First-principles data

At the DFT-PBEsol level, the (110) facet of Ti6AuIn (Pm-3, cubic) shows a vacuum work function of 3.6 eV.

According to r2SCAN+rVV10, HfPtSn (F-43m, cubic) has a ρ_calc of 12.93 g cm⁻³, an E_hull (compound itself excluded from the hull) of -221 meV atom⁻¹ and a cohesive energy (E_coh) of 6.51 eV atom⁻¹.

At the rev-vdW-DF2 level, LiSr2Ge (R3m) shows a ρ_calc of 3.07 g cm⁻³, an E_hull (compound itself excluded from the hull) of 73 meV atom⁻¹ and an electronic density of states at the Fermi level N(EF) of 0.71 per eV per atom.

According to DFT (r2SCAN), FeP4 (C2221) has a ρ_calc of 4.24 g cm⁻³, an E_hull (compound itself excluded from the hull) of 27 meV atom⁻¹ and a cohesive energy (E_coh) of 3.97 eV atom⁻¹. As measured, it has a density of 4.22 g/cm³ (orthorhombic high-pressure (p), 298 K, X-ray density).

At the DFT (r2SCAN) level, the (0001) facet of Zr5CSb3 (P63/mcm, hexagonal) shows a vacuum work function of 3.3 eV.

According to DFT (r2SCAN), SrAs2O6 (P-31m) has a formation energy per atom of -1.9 eV atom⁻¹.

At the DFT (r2SCAN) level, the (010) facet of Ni2GaS3 (Cc, monoclinic) shows a surface energy per unit area of 0.5 J/m².

According to DFT (r2SCAN), the (101) surface of AgCuAl2Se4 (I-4) has a surface energy per unit area of 0.4 J/m².

At the DFT (r2SCAN) level, the (210) surface of MgSn (P4/mmm) shows a surface energy per unit area of 0.5 J/m².

According to DFT (r2SCAN), the (111) facet of copper germanide (Pm-3m, cubic) has a surface energy per unit area of 1.0 J/m².

At the DFT (r2SCAN) level, LiTiPd6 (Fm-3m, cubic) shows a computed E_gap of 0.0 eV.

At the Boltzmann equation in r2SCAN+U level, NiAsO3 (P1, triclinic) shows a wave-like tunneling fraction of the lattice thermal conductivity at room temperature from the Boltzmann transport equation with r2SCAN+U of 4.00 % and a r2SCAN+U average phonon linewidth-to-frequency ratio at room temperature of 2.0 %.

According to DFT (r2SCAN), Zr6ZnBi2 (P-62m, hexagonal) has a lowest principal value of ρe-ph at room temperature from the r2SCAN functional of 21.24 μΩ·cm.

At the hybrid DFT (HSE06) level, Sr3MgGeN4 (Pnna, orthorhombic) shows a computed direct band gap of 2.61 eV, a ρ_calc of 4.70 g cm⁻³ and an E_hull (compound itself excluded from the hull) of -20 meV atom⁻¹.

At the DFT (r2SCAN) level, SrCaYBiO6 (P-1, triclinic) shows a computed Kane energy at the minimum direct band gap of 0.07 eV.

At the Boltzmann equation in r2SCAN level, HfSnO4 (P2/c) (temperature: 300) shows an isotropic average of the lattice thermal conductivity tensor at room temperature (Boltzmann transport, r2SCAN meta-GGA) of 15.83 W/m-K, a smallest eigenvalue of the κL tensor at room temperature (r2SCAN-BTE) of 12.78 W/m-K, a ratio of κL in the most conductive direction to that in the least conductive at room temperature (Boltzmann transport, r²SCAN) of 1.42, a r2SCAN average phonon linewidth-to-frequency ratio at room temperature of 1.1 % and an off-diagonal share of κ_lat at room temperature with the r2SCAN meta-GGA of 1.94 %.

At the DFT (r2SCAN) level, Pd5Ge (C2/m, monoclinic) shows an atomic volume of 15 Å³ per atom.

At the AMSET without the carriers' screening of phonons (r2SCAN's bands fitted to HSE06's, with spin-orbit coupling) level, Sr2Ca2Sb2O (I4/mmm, tetragonal) shows a hole mobility at 600 K (AMSET) of 18 cm² V⁻¹ s⁻¹, an AMSET power factor S²σ at optimal hole doping at 600 K of 6.2 μW/(cm K²), a thermoelectric power from AMSET for 10¹⁹ holes/cm³ at 600 K of 335 μV K⁻¹, a peak p-type ZT at 600 K with an assumed lattice thermal conductivity of 0.30, an AMSET hole mobility along the second-best axis at 600 K of 24 cm² V⁻¹ s⁻¹ and a polar optical phonon scattering rate of holes in the pure crystal at 600 K of 222.0 per ps.

At the DFT (r2SCAN) level, Bi3InTa4O16 (P1) shows an atomic volume of 13 Å³ per atom.

According to DFT (r2SCAN), Mn7C3 (Pnma) has a maximum local magnetic moment of 3.10 μB, a magnetisation μ0M of 0.00 T and a magnitude of the spin polarisation P at the Fermi energy of 0.00 %.

According to DFT (r2SCAN), Mg2CdIn5 (Pbam, orthorhombic) has a ρ_calc of 6.45 g cm⁻³, an E_hull (compound itself excluded from the hull) of 18 meV atom⁻¹, a cohesive energy (E_coh) of 2.13 eV atom⁻¹ and an electronic density of states at the Fermi level N(EF) of 0.38 per eV per atom.

According to DFT-PBEsol, Tb2PtAl4Ge2 (I4/mmm, tetragonal) has an electrical resistivity due to phonon scattering at room temperature along the least resistive direction of 20.04 μΩ·cm, a resistivity anisotropy ρ_max/ρ_min of 4.32, a resistivity due to phonon scattering at 77 K, calculated with Ziman's formula of 4.42 μΩ·cm, a phonon-limited (1/ρ)(dρ/dT) at room temperature of 0.361 % per K, a Drude relaxation time at room temperature of 11.0 fs and an unscreened plasma energy ħω_p calculated with the PBEsol functional of 4.06 eV.

According to DFT (r2SCAN), chalcopyrite BeSiAs2 has a BTE-calculated LTC along the a axis at room temperature using r2SCAN of 123.64 W/m-K, a b-axis lattice thermal conductivity at room temperature from the Boltzmann transport equation with r2SCAN of 123.64 W/m-K, a phonon thermal conductivity along the c axis at room temperature from r2SCAN Boltzmann transport calculations of 124.73 W/m-K, a r2SCAN BTE mean free path Λ50 at 50% thermal conductivity accumulation at room temperature of 381.0 nm, a Tr(κL)/3 of the isotopically pure material at room temperature (BTE, r2SCAN functional) of 125.20 W/m-K and a four-phonon contribution to the total scattering rate of heat-carrying phonons at room temperature (BTE, r2SCAN) of 13.9 %.

At the DFT (r2SCAN) level, MgZn4Se5 (P3m1, trigonal) shows a r2SCAN electronic dielectric constant of 5.86.